| compound | system | theory | shortest Co-Ru distance from the solute [Å] | Bader charge of the Co solute [e] | Hirshfeld magnetic moment of the Co solute [μB] | Voronoi volume of the Co solute [Å³] |
|---|---|---|---|---|---|---|
| cobalt at the (10$\bar{1}$3)[1$\bar{2}$10] symmetric tilt grain boundary in hcp ruthenium | most stable site, solute coverage of 1 atom per 0.67 nm² | r²SCAN | 2.48 | 0.20 | 1.71 | 13.6 |